Calculated properties

PET-OMat-S (machine-learned potential) predicts that BeZn2PbTe4 (space group P-42m) (remark: doubtful: the cell is unstable against strain in DFT) has a single-crystal elastic constant C11 of 52.70 GPa, a single-crystal elastic constant C12 of 32.85 GPa, a single-crystal elastic constant C13 of 30.79 GPa, a single-crystal elastic constant C33 of 42.81 GPa and a single-crystal elastic constant C44 of 6.58 GPa.
MACE-MPA-0 (machine-learned potential) gives La2NiAs2 (space group I4/mmm) a single-crystal elastic constant C11 of 104.5 GPa, a single-crystal elastic constant C12 of 57.68 GPa, a single-crystal elastic constant C13 of -12.14 GPa, a single-crystal elastic constant C33 of 83.42 GPa and a single-crystal elastic constant C44 of -23.88 GPa.
MACE-MPA-0 (machine-learned potential) gives TiPH (space group F-43m) a single-crystal elastic constant C11 of 107.6 GPa, a single-crystal elastic constant C12 of 85.44 GPa and a single-crystal elastic constant C44 of -130.9 GPa.
GGA-PBEsol gives Pt2PdZn4 (space group I4/mmm) (remark: doubtful: the cell is unstable against strain in DFT) a single-crystal elastic constant C11 of 159.6 GPa, a single-crystal elastic constant C12 of 178.7 GPa, a single-crystal elastic constant C13 of 122.8 GPa, a single-crystal elastic constant C33 of 246.9 GPa and a single-crystal elastic constant C44 of 84.13 GPa.
PET-OMAD-S (machine-learned potential) gives TiTaV2Ge2 (space group P4mm) a single-crystal elastic constant C11 of 196.8 GPa, a single-crystal elastic constant C12 of 202.3 GPa, a single-crystal elastic constant C13 of 103.3 GPa, a single-crystal elastic constant C33 of 328.0 GPa and a single-crystal elastic constant C44 of 68.54 GPa.
MACE-MPA-0 (machine-learned potential) gives CaMgAsBr (space group P4/nmm) a single-crystal elastic constant C11 of 54.15 GPa, a single-crystal elastic constant C12 of 20.07 GPa, a single-crystal elastic constant C13 of 17.09 GPa, a single-crystal elastic constant C33 of 49.64 GPa and a single-crystal elastic constant C44 of -46.55 GPa.
SevenNet-0 (machine-learned potential) predicts that VPt2Al (space group Fm-3m) (remark: doubtful: the cell is unstable against strain in DFT) has a single-crystal elastic constant C11 of 112.7 GPa, a single-crystal elastic constant C12 of 204.3 GPa and a single-crystal elastic constant C44 of -523.2 GPa.
HSE gives Cu2Ag (space group P4/nmm) (remark: doubtful: the cell is unstable against strain in DFT) a single-crystal elastic constant C11 of 85.67 GPa, a single-crystal elastic constant C12 of 115.3 GPa, a single-crystal elastic constant C13 of 88.34 GPa, a single-crystal elastic constant C33 of 131.9 GPa and a single-crystal elastic constant C44 of -20.89 GPa.
GGA-PBEsol predicts that TiRuAl2 (space group Fm-3m) (remark: doubtful: the cell is unstable against strain in DFT) has a single-crystal elastic constant C11 of 136.1 GPa, a single-crystal elastic constant C12 of 180.6 GPa and a single-crystal elastic constant C44 of 93.96 GPa.
PET-MAD-S 1.6 (machine-learned potential) gives ZrCu5Sb (space group P4/mmm) (remark: doubtful: it relaxed to a cell whose proportions differ from the given one's by over 8%) a single-crystal elastic constant C11 of 96.15 GPa, a single-crystal elastic constant C12 of 116.1 GPa, a single-crystal elastic constant C13 of 91.98 GPa, a single-crystal elastic constant C33 of 140.0 GPa and a single-crystal elastic constant C44 of 12.14 GPa.
MACE-MPA-0 (machine-learned potential) gives Lu3O4Br (space group P4/mmm) (remark: doubtful: the cell is unstable against strain in DFT) a single-crystal elastic constant C11 of 206.1 GPa, a single-crystal elastic constant C12 of 68.80 GPa, a single-crystal elastic constant C13 of 29.71 GPa, a single-crystal elastic constant C33 of 158.8 GPa and a single-crystal elastic constant C44 of -28.93 GPa.
MACE-MPA-0 (machine-learned potential) gives Ba2SrRuSe6 (space group R-3) a single-crystal elastic constant C11 of 70.99 GPa, a single-crystal elastic constant C12 of 43.89 GPa, a single-crystal elastic constant C13 of 25.89 GPa, a single-crystal elastic constant C33 of 34.06 GPa and a single-crystal elastic constant C44 of 7.79 GPa.
MACE-MPA-0 (machine-learned potential) predicts that Pb3Nb2O8 (space group R-3m) (remark: doubtful: the cell is unstable against strain in DFT) has a single-crystal elastic constant C11 of 87.88 GPa, a single-crystal elastic constant C12 of 61.65 GPa, a single-crystal elastic constant C13 of 70.82 GPa, a single-crystal elastic constant C33 of 179.5 GPa and a single-crystal elastic constant C44 of -3.36 GPa.
GGA-PBEsol predicts that Na2TlPO4 (space group I-42m) (remark: doubtful: the cell is unstable against strain in DFT) has a single-crystal elastic constant C11 of 106.0 GPa, a single-crystal elastic constant C12 of 31.81 GPa, a single-crystal elastic constant C13 of 42.44 GPa, a single-crystal elastic constant C33 of 58.81 GPa and a single-crystal elastic constant C44 of -30.19 GPa.
GGA-PBEsol gives NbAg2Cu (space group P4/mmm) (remark: doubtful: the cell is unstable against strain in DFT) a single-crystal elastic constant C11 of 140.4 GPa, a single-crystal elastic constant C12 of 167.8 GPa, a single-crystal elastic constant C13 of 111.7 GPa, a single-crystal elastic constant C33 of 182.4 GPa and a single-crystal elastic constant C44 of 42.37 GPa.
GGA-PBEsol gives NbRhAu (space group I4mm) (remark: doubtful: the cell is unstable against strain in DFT) a single-crystal elastic constant C11 of 246.6 GPa, a single-crystal elastic constant C12 of 262.7 GPa, a single-crystal elastic constant C13 of 155.4 GPa, a single-crystal elastic constant C33 of 334.1 GPa and a single-crystal elastic constant C44 of 77.77 GPa.
SevenNet-0 (machine-learned potential) predicts that PdCuGa2 (space group Fm-3m) has a single-crystal elastic constant C11 of 113.1 GPa, a single-crystal elastic constant C12 of 128.5 GPa and a single-crystal elastic constant C44 of 16.13 GPa.
PET-OMat-S (machine-learned potential) gives VRh (space group Pm-3m) (remark: doubtful: the cell is unstable against strain in DFT) a single-crystal elastic constant C11 of 30.68 GPa, a single-crystal elastic constant C12 of 260.0 GPa and a single-crystal elastic constant C44 of 70.13 GPa.
MACE-MPA-0 (machine-learned potential) gives YCr2SiP (space group I4mm) (remark: not the ground state) a single-crystal elastic constant C11 of 135.1 GPa, a single-crystal elastic constant C12 of 63.67 GPa, a single-crystal elastic constant C13 of 73.34 GPa, a single-crystal elastic constant C33 of 161.1 GPa and a single-crystal elastic constant C44 of -8.05 GPa.
SevenNet-0 (machine-learned potential) gives ScMgPt2Al (space group I-4m2) a single-crystal elastic constant C11 of 120.6 GPa, a single-crystal elastic constant C12 of 136.8 GPa, a single-crystal elastic constant C13 of 114.6 GPa, a single-crystal elastic constant C33 of 284.6 GPa and a single-crystal elastic constant C44 of -4.49 GPa.
HSE predicts that Sb3AlN3P (space group P3m1) (remark: doubtful: the cell is unstable against strain in DFT) has a single-crystal elastic constant C11 of 66.67 GPa, a single-crystal elastic constant C12 of 170.8 GPa, a single-crystal elastic constant C13 of 51.76 GPa, a single-crystal elastic constant C33 of 147.4 GPa and a single-crystal elastic constant C44 of 15.89 GPa.
PET-OMat-S (machine-learned potential) predicts that Mg3Hg2O5 (space group R-3m) (remark: doubtful: the cell is unstable against strain in DFT) has a single-crystal elastic constant C11 of 200.3 GPa, a single-crystal elastic constant C12 of 85.99 GPa, a single-crystal elastic constant C13 of 89.81 GPa, a single-crystal elastic constant C33 of 236.0 GPa and a single-crystal elastic constant C44 of -96.97 GPa.
GGA-PBEsol gives Ag2ZrF6 (space group P-31m) (remark: doubtful: the cell is unstable against strain in DFT) a single-crystal elastic constant C11 of 54.96 GPa, a single-crystal elastic constant C12 of 49.16 GPa, a single-crystal elastic constant C13 of 61.41 GPa, a single-crystal elastic constant C33 of 85.46 GPa and a single-crystal elastic constant C44 of 3.32 GPa.
HSE gives MgCuZn2Se4 (space group I-42m) a single-crystal elastic constant C11 of 49.13 GPa, a single-crystal elastic constant C12 of 69.01 GPa, a single-crystal elastic constant C13 of 54.03 GPa, a single-crystal elastic constant C33 of 70.89 GPa and a single-crystal elastic constant C44 of 19.38 GPa.
PET-OMat-S (machine-learned potential) gives Ag2AuSn2 (space group P3m1) a single-crystal elastic constant C11 of 61.82 GPa, a single-crystal elastic constant C12 of 76.21 GPa, a single-crystal elastic constant C13 of 54.47 GPa, a single-crystal elastic constant C33 of 79.27 GPa and a single-crystal elastic constant C44 of 3.69 GPa.
PET-MAD-S 1.6+D3(BJ) (machine-learned potential) predicts that Ba2AgN (space group R3m) has a single-crystal elastic constant C11 of 32.32 GPa, a single-crystal elastic constant C12 of 42.18 GPa, a single-crystal elastic constant C13 of 25.28 GPa, a single-crystal elastic constant C33 of 89.04 GPa and a single-crystal elastic constant C44 of 13.39 GPa.
MACE-MPA-0 (machine-learned potential) gives PbHgZn2S4 (space group R3m) a single-crystal elastic constant C11 of 63.17 GPa, a single-crystal elastic constant C12 of 42.09 GPa, a single-crystal elastic constant C13 of 30.08 GPa, a single-crystal elastic constant C33 of 96.65 GPa and a single-crystal elastic constant C44 of -21.56 GPa.
PET-MAD-S 1.6 (machine-learned potential) gives LiRhSSe (space group R3m) (remark: doubtful: the cell is unstable against strain in DFT) a single-crystal elastic constant C11 of 135.4 GPa, a single-crystal elastic constant C12 of 57.19 GPa, a single-crystal elastic constant C13 of 32.15 GPa, a single-crystal elastic constant C33 of 90.13 GPa and a single-crystal elastic constant C44 of -16.45 GPa.
PET-OMat-S (machine-learned potential) gives Li4CuSi (space group P4/mmm) (remark: doubtful: the cell is unstable against strain in DFT) a single-crystal elastic constant C11 of 8.72 GPa, a single-crystal elastic constant C12 of 33.05 GPa, a single-crystal elastic constant C13 of 20.99 GPa, a single-crystal elastic constant C33 of 34.29 GPa and a single-crystal elastic constant C44 of 14.85 GPa.
PET-MAD-S 1.6 (machine-learned potential) gives Ga7Al (space group P-6m2) a single-crystal elastic constant C11 of 65.41 GPa, a single-crystal elastic constant C12 of 60.01 GPa, a single-crystal elastic constant C13 of 48.21 GPa, a single-crystal elastic constant C33 of 66.83 GPa and a single-crystal elastic constant C44 of -1.58 GPa.
PET-OMAD-S (machine-learned potential) predicts that MgHgO2 (space group P63/mmc) has a single-crystal elastic constant C11 of 137.7 GPa, a single-crystal elastic constant C12 of 46.44 GPa, a single-crystal elastic constant C13 of 56.09 GPa, a single-crystal elastic constant C33 of 402.5 GPa and a single-crystal elastic constant C44 of -9.79 GPa.
EAM (force field) predicts that TaCu2Al (space group Fm-3m) has a single-crystal elastic constant C11 of 99.29 GPa, a single-crystal elastic constant C12 of 105.1 GPa and a single-crystal elastic constant C44 of 58.41 GPa.